r2SCAN predicts that Zn2MgRb2Se4 (C2/m) has an average distance from Rb to its 14 nearest neighbors of 3.751 angstrom.
HSE06 gives Zn2CdRb2O4 (C2/m) an average distance from Rb to its 14 nearest neighbors of 3.223 angstrom.